First-principles data

Calculations on TiTaNbCo9 [Amm2] (+2% uniaxial strain along [100], other dimensions held) with DFT (PBE) yield a longitudinal stress in uniaxial tension (+) or compression (−) of 4.345 GPa.
Calculations on W₂MoO₉ [P-3m1] ([0001] axis strained by +3%, remaining dimensions unchanged) with r2SCAN meta-GGA yield a longitudinal stress in uniaxial tension (+) or compression (−) of 9.843 GPa.
Calculations on Cu₃Sn [P6₃/mmc] (uniaxial [1-100] strain of -1.5%) with r2SCAN meta-GGA yield a longitudinal stress in uniaxial tension (+) or compression (−) of -1.093 GPa.
Calculations on VNb₂TaO₈ [P2/m] (uniaxial [100] strain of +2%) with DFT (PBE) yield a longitudinal stress in uniaxial tension (+) or compression (−) of 2.816 GPa.
With DFT (PBEsol), we obtain for alpha-YbH₂ (uniaxial [100] strain of -2%) (remark: doubtful) a longitudinal stress in uniaxial tension (+) or compression (−) of -1.206 GPa.
With DFT (PBEsol), we obtain for Ge4TeSe3 [R3m] (+3.6% uniaxial strain along [0001], other dimensions held) a longitudinal stress in uniaxial tension (+) or compression (−) of 1.685 GPa.
With DFT (PBEsol), we obtain for Cu₃S₂Se [P-6m2] (uniaxial [0001] strain of +1.2%) (remark: doubtful) a longitudinal stress in uniaxial tension (+) or compression (−) of 1.723 GPa.
Calculations on Si2GeO6 [C222] (+1.6% uniaxial strain along [100], other dimensions held) with DFT (PBE) yield a longitudinal stress in uniaxial tension (+) or compression (−) of 2.997 GPa.
With DFT (PBEsol), we obtain for ordered Sc₀.₅In₀.₅N [Pm] ([100] axis strained by +3%, remaining dimensions unchanged) a longitudinal stress in uniaxial tension (+) or compression (−) of 10.18 GPa.
Calculations on ordered Ge₁.₅Si₁.₅N₄ [Pm] ([100] axis strained by +3%, remaining dimensions unchanged) with DFT (PBE) yield a longitudinal stress in uniaxial tension (+) or compression (−) of 9.466 GPa.
Calculations on ordered Ba₀.₅Sr₀.₅Hf₀.₅Ti₀.₅O₃ [Cm] (uniaxial [001] strain of +1%) with DFT (PBE) yield a longitudinal stress in uniaxial tension (+) or compression (−) of 2.345 GPa.
Calculations on hexagonal ZnTe [P6₃mc] ([0001] axis strained by -3%, remaining dimensions unchanged) with DFT (PBEsol) (remark: doubtful) yield a longitudinal stress in uniaxial tension (+) or compression (−) of -3.333 GPa.
Calculations on ordered In₀.₄Ga₀.₆Sb [Imm2] (uniaxial [100] strain of -2.4%) with optB88-vdW yield a longitudinal stress in uniaxial tension (+) or compression (−) of -1.545 GPa.
Calculations on ordered Ge₀.₂₅Si₀.₇₅O₂ [Immm] ([010] axis strained by -4.5%, remaining dimensions unchanged) with DFT (PBEsol) yield a longitudinal stress in uniaxial tension (+) or compression (−) of -32.43 GPa.
With DFT (PBEsol), we obtain for wurtzite GaN (uniaxial [0001] strain of -0.5%) (remark: doubtful) a longitudinal stress in uniaxial tension (+) or compression (−) of -1.572 GPa.
With r2SCAN meta-GGA, we obtain for AsTe [Fm-3m] (uniaxial [111] strain of +2.4%) a longitudinal stress in uniaxial tension (+) or compression (−) of 1.069 GPa.
Calculations on NaCuSe [P4/nmm] (+1.2% uniaxial strain along [110]) with DFT (PBEsol) (remark: doubtful) yield a longitudinal stress in uniaxial tension (+) or compression (−) of 0.369 GPa.
Calculations on LiZnP [F-43m] (uniaxial [001] strain of -0.5%) with DFT (PBEsol) (remark: doubtful) yield a longitudinal stress in uniaxial tension (+) or compression (−) of -0.881 GPa.
With DFT-LDA, we obtain for CuAu-ordered Ga₀.₅Al₀.₅N [P-4m2] (uniaxial [001] strain of -3%) (remark: doubtful) a longitudinal stress in uniaxial tension (+) or compression (−) of -4.859 GPa.
With DFT (PBE), we obtain for SiO₂ [P6₂22] ([0001] axis strained by -2.25%, remaining dimensions unchanged) a longitudinal stress in uniaxial tension (+) or compression (−) of -4.381 GPa.
Calculations on Ge₂BiGaTe₅ [P3m1] (uniaxial [1-100] strain of +3%) with r2SCAN+rVV10 yield a longitudinal stress in uniaxial tension (+) or compression (−) of 0.796 GPa.
Calculations on BiSb [P2₁/m] ([001] axis strained by -3%, remaining dimensions unchanged) with PBE+D3 yield a longitudinal stress in uniaxial tension (+) or compression (−) of -3.673 GPa.
Calculations on ordered PbS₀.₂₅Se₀.₇₅ [P4/mmm] (uniaxial [001] strain of -3%) with DFT (PBEsol) yield a longitudinal stress in uniaxial tension (+) or compression (−) of -5.044 GPa.
With DFT (PBEsol), we obtain for Mn3NiN [P4/mmm] (+1% uniaxial strain along [110]) (remark: doubtful) a longitudinal stress in uniaxial tension (+) or compression (−) of 3.235 GPa.
Calculations on BaCuF₄ [Cmc2₁] (uniaxial [100] strain of -2%) with DFT (PBEsol) (remark: doubtful) yield a longitudinal stress in uniaxial tension (+) or compression (−) of -1.106 GPa.
With DFT (PBEsol), we obtain for Y₂Pd₂Pb [P4/mbm] ([001] axis strained by +1%, remaining dimensions unchanged) a longitudinal stress in uniaxial tension (+) or compression (−) of 1.230 GPa.
Calculations on Ag2Cu2Al [R3m] (+3.6% uniaxial strain along [0001]) with DFT (PBEsol) (remark: doubtful) yield a longitudinal stress in uniaxial tension (+) or compression (−) of 5.125 GPa.
With DFT (PBEsol), we obtain for InCuO [P2/c] (uniaxial [100] strain of +1.5%) (remark: doubtful) a longitudinal stress in uniaxial tension (+) or compression (−) of 0.373 GPa.
With DFT (PBEsol), we obtain for sarcopside-type Ni3P2O8 [P21/c] (+2% uniaxial strain along [010]) a longitudinal stress in uniaxial tension (+) or compression (−) of 3.607 GPa.
Calculations on Pb4Zr2Sb2O13 [Imm2] (-3.6% uniaxial strain along [100]) with r2SCAN meta-GGA yield a longitudinal stress in uniaxial tension (+) or compression (−) of -7.914 GPa.
Calculations on FeCoO₂ [P3m1] (uniaxial [0001] strain of -0.75%) with DFT (PBEsol) (remark: doubtful) yield a longitudinal stress in uniaxial tension (+) or compression (−) of -0.596 GPa.
Calculations on BiSbTe3 [P2/m] (+3% uniaxial strain along [010], other dimensions held) with PBE+D3 yield a longitudinal stress in uniaxial tension (+) or compression (−) of 1.881 GPa.